First-principles data

cubic HfCoNiIn (F-43m, cubic), iron-on-nickel substitution (FeNi), 1 in 8 by MACE-MPA-0 (machine-learned potential) → substitution energy 0.63 eV
tetragonal Zr$_2$Ag$_3$ (I4/mmm, tetragonal), scandium-on-zirconium substitution (ScZr), 1 in 10 by r²SCAN+D3(BJ) → substitution energy -0.25 eV
monoclinic Sr$_2$N$_2$I (C2/c, monoclinic), oxygen-on-nitrogen substitution (ON), 1 in 12 by DFT-r2SCAN → substitution energy -2.12 eV
cubic Pt$_7$Cu (Fm-3m, cubic), lead-on-copper substitution (PbCu), 1 in 4 by r²SCAN+SOC (remark: doubtful) → substitution energy 0.54 eV
trigonal PbGeTeO$_6$ (P312, trigonal), vanadium-on-tellurium substitution, 1 in 6 by AM05 (remark: doubtful: it includes the strain energy of another functional's geometry) → substitution energy -2.52 eV
Mo3Ir (Pm-3n), Cd substituting for Mo, 1 in 24 by DFT-HSE06 → substitution energy 1.04 eV
orthorhombic Ti$_2$WCuAl$_8$ (Amm2, orthorhombic), iron-on-aluminum substitution (FeAl) (next to 8 Al, 1 Cu, 2 Ti and 1 W), 1 in 24 by DFT-r2SCAN → substitution energy 0.08 eV
trigonal ordered PtSSe$_{0.5}$Te$_{0.5}$ (P3m1, trigonal), antimony-on-tellurium substitution (SbTe) (site 2 of 2), 1 in 6 by rVV10 → substitution energy -0.05 eV
trigonal GaAl$_5$P$_6$ (P31m, trigonal), silicon-on-phosphorus substitution (SiP) (site 2 of 3), 1 in 18 by r²SCAN+D3(BJ)-ATM → substitution energy 3.08 eV
rhombohedral BaScB$_2$O$_6$ (R-3, rhombohedral), carbon-on-boron substitution (CB), 1 in 8 by DFT-PBEsol → substitution energy 0.43 eV
trigonal HfSeTe (P3m1, trigonal), bismuth-on-selenium substitution (BiSe) (site 1 of 4), 1 in 16 by rVV10 → substitution energy 2.57 eV
rhombohedral RhIrB$_2$O$_6$ (R-3, rhombohedral), lead-on-iridium substitution (PbIr), 1 in 4 by MS0 (remark: doubtful: it includes the strain energy of another functional's geometry) → substitution energy -0.15 eV
orthorhombic TaTi$_3$Si$_2$Ge$_2$ (Pmm2, orthorhombic), zirconium-on-tantalum substitution (ZrTa), 1 in 4 by DFT-r2SCAN → substitution energy -0.72 eV
trigonal ordered Hf$_{0.5}$Zr$_{1.5}$C (P-3m1, trigonal), phosphorus-on-carbon substitution (PC) (next to 6 Zr), 1 in 12 by DFT-PBEsol → substitution energy -0.29 eV
calcium acetylide-III (C2/m, monoclinic), nitrogen-on-carbon substitution (NC) (5-fold site), 1 in 16 by r²SCAN+D4 → substitution energy -1.33 eV
orthorhombic Mg$_2$InSbN$_4$ (Pmn2$_1$, orthorhombic), arsenic-on-antimony substitution (AsSb), 1 in 4 by DFT-PBEsol → substitution energy -0.57 eV
trigonal ordered ZnSe$_{0.5}$Te$_{0.5}$ (P3m1, trigonal), chlorine-on-tellurium substitution (ClTe) (site 3 of 4), 1 in 12 by DFT (LDA) (remark: doubtful: it includes the strain energy of another functional's geometry) → substitution energy 0.27 eV
tetragonal NiCuSn$_4$ (P4/mmm, tetragonal), cadmium-on-tin substitution (CdSn), 1 in 16 by DFT-r2SCAN → substitution energy -0.32 eV
MnPt$_2$Se$_6$, phosphorus-on-selenium substitution (PSe) (next to 1 Mn and 2 Pt) in a sheet, 1 in 18 by r²SCAN+rVV10 → substitution energy 1.21 eV
rhombohedral AuGaS$_2$ (R-3m, rhombohedral), nitrogen-on-sulfur substitution (NS), 1 in 14 by WC (remark: doubtful: it includes the strain energy of another functional's geometry) → substitution energy 1.96 eV
orthorhombic pentaniobium trisilicide (Fmmm, orthorhombic), magnesium-on-silicon substitution (MgSi) (9-fold site), 1 in 12 by DFT-HSE06 → substitution energy 3.49 eV
monoclinic CrHfCN (Cm, monoclinic), iron-on-chromium substitution (FeCr), 1 in 8 by MACE-MPA-0 (machine-learned potential) → substitution energy 1.00 eV
Co$_2$AsTe$_2$, aluminum-on-arsenic substitution (AlAs) in a sheet, 1 in 7 by DFT-HSE06 (remark: doubtful: it includes the strain energy of another functional's geometry) → substitution energy 0.92 eV
tetragonal CaZn$_3$Ga (I4mm, tetragonal), mercury-on-gallium substitution (HgGa), 1 in 5 by DFT-r2SCAN → substitution energy 0.35 eV